[r2SCAN meta-GGA] Sc₄Si₅Ge₃ (Cm, No. 8): density of states within about 0.4 eV of the Fermi level = 0.385 states/eV per atom
[SG4] VCrB₈ (Pmn2₁, No. 31), P = 8 GPa: density of states within about 0.4 eV of the Fermi level = 0.242 states/eV per atom
[HSE06+D3(BJ)] NbW₃Se₇Te (P3m1, No. 156): density of states within about 0.4 eV of the Fermi level = 0.211 states/eV per atom
[r2SCAN+SOC] Nb₈Sn₃AuC₄ (Imm2, No. 44), P = 6 GPa: density of states within about 0.4 eV of the Fermi level = 0.473 states/eV per atom
[BLYP] K₂CoTe₂ (Ibam, No. 72), opposite spins on successive (010) layers: density of states within about 0.4 eV of the Fermi level = 0.763 states/eV per atom, largest spin moment on one atom = 2.055 μB
[TM] AgAuAl (Cmcm, No. 63): density of states within about 0.4 eV of the Fermi level = 0.245 states/eV per atom
[BLYP] Sr₄In₂N (I4₁/amd, No. 141): density of states within about 0.4 eV of the Fermi level = 0.471 states/eV per atom
[GGA-PBEsol] Ag₅Al₆ (Immm, No. 71): density of states within about 0.4 eV of the Fermi level = 0.324 states/eV per atom
[GGA-PBEsol] ZrPt₂Sn (P4₂/mmc, No. 131): density of states within about 0.4 eV of the Fermi level = 0.623 states/eV per atom
[rev-vdW-DF2] Rh₂ZnAuBi₈ (I4/mmm, No. 139): density of states within about 0.4 eV of the Fermi level = 0.353 states/eV per atom
[GGA-PBEsol] Ba₂Mg₆Si₂Ge (Cm, No. 8): density of states within about 0.4 eV of the Fermi level = 0.400 states/eV per atom, energy relative to the Amm2 order = 0.018 meV/atom
[BEEF-vdW] HfSb (Cmcm): density of states within about 0.4 eV of the Fermi level = 0.541 states/eV per atom
[r2SCAN meta-GGA] CaPd₄O₈ (R-3m, No. 166), -1.5% isotropic strain within the (0001) plane (remark: doubtful: the average over energy may be far from the value at the Fermi level itself, and can even change the other way): density of states within about 0.4 eV of the Fermi level = 0.777 states/eV per atom
[optPBE-vdW] Pd3Ni3Ag2AuSn6 (R3), -2% biaxial strain in the (10-10) plane: density of states within about 0.4 eV of the Fermi level = 0.365 states/eV per atom
[HSE12s] Co₅Al₆ (Immm, No. 71): density of states within about 0.4 eV of the Fermi level = 0.245 states/eV per atom
[r2SCAN meta-GGA] CoPd₂ (Immm, No. 71), all spins aligned parallel: density of states within about 0.4 eV of the Fermi level = 0.761 states/eV per atom, spin polarisation near the Fermi level = -68.44 %, largest spin moment on one atom = 2.301 μB
[DFT-LDA] NbPt₄Se₈Te₂ (P3m1, No. 156): density of states within about 0.4 eV of the Fermi level = 0.356 states/eV per atom
[r2SCAN+rVV10] HfSnTe₄ (P-3m1, No. 164): density of states within about 0.4 eV of the Fermi level = 0.276 states/eV per atom
[GGA-PBEsol] LaSc₅SiSe₃S₂ (Cm, No. 8): density of states within about 0.4 eV of the Fermi level = 0.455 states/eV per atom
[WC] Co₂Cu₃NiAl₆ (Pm, No. 6), +3% [001] uniaxial strain: density of states within about 0.4 eV of the Fermi level = 0.381 states/eV per atom
[r2SCAN meta-GGA] TiCo2Ge (P4/mmm) (remark: doubtful: a missing or small moment may come from starting with too little spin, or none): density of states within about 0.4 eV of the Fermi level = 0.821 states/eV per atom, energy relative to the Fm-3m order = 322.8 meV/atom
[TM] HfNb6C2N5 (Imm2): density of states within about 0.4 eV of the Fermi level = 0.416 states/eV per atom
[r2SCAN+D3(BJ)] Nb₂MoWS₆Se₂ (P1, No. 1): density of states within about 0.4 eV of the Fermi level = 0.416 states/eV per atom
[r2SCAN meta-GGA] FeRh₂In (Pm-3m, No. 221): density of states within about 0.4 eV of the Fermi level = 0.587 states/eV per atom, spin polarisation near the Fermi level = -47.06 %, largest spin moment on one atom = 3.441 μB, energy relative to the Fm-3m order = -6.279 meV/atom